Calculated properties

(105)-oriented tetragonal TaBe8Sn7As16 surface [I-4] by DFT (r2SCAN) → γ_surf 0.8 J m⁻²
TaWB [Fmmm], (001) surface by DFT (r2SCAN) → γ_surf 3.0 J m⁻²
(201)-oriented tetragonal Hf2AlSi2 surface [P4/mbm] by DFT (r2SCAN) → γ_surf 1.4 J m⁻²
(10-14)-oriented triclinic LiCa7Zr8(BO3)16 surface [P1] by DFT (r2SCAN) → γ_surf 0.8 J m⁻²
(111)-oriented orthorhombic La2Cu2Ag surface [Cmmm] by DFT (r2SCAN) → γ_surf 0.9 J m⁻²
orthorhombic VO(SO4), (100) surface plane by r2SCAN+U → γ_surf 0.6 J m⁻²
Cs4BaI6 [R-3c], (21-31) surface by DFT (r2SCAN) → γ_surf 0.1 J m⁻²
(120)-oriented orthorhombic InGaN2 surface [Pna2_1] by DFT (r2SCAN) → γ_surf 1.6 J m⁻²